DFT results

According to r2SCAN+rVV10, an isolated Fe adatom on Pt(111) (remark: this method missed its lab check on barriers) has an adatom migration barrier for hopping in the most favorable direction of 0.231 eV.
At the RPBE level, an isolated Re adatom on Rh(111) (remark: the same calculation in r2SCAN+rVV10 missed its lab check on barriers) shows an adatom migration barrier for hopping in the most favorable direction of 0.445 eV.
According to DFT-PBEsol, Ni/Au(111) (single adatom, 1.5% biaxial compression) (remark: not checked against measurements) has an adatom migration barrier for hopping in the most favorable direction of 0.144 eV.
According to r2SCAN+rVV10, an isolated N adatom on Al(100) (remark: this method missed its lab check on barriers) has an adatom migration barrier for hopping in the most favorable direction of 0.541 eV.
At the DFT-PBEsol level, a single W adatom on the Cu(111) surface alloy with 25 at.% Mg in the outermost layer (remark: not checked against measurements; functionals disagree on its spin; the added element's arrangement is assumed) shows an adatom migration barrier for hopping in the most favorable direction of 0.945 eV and an exchange diffusion barrier with a surface atom of 0.752 eV.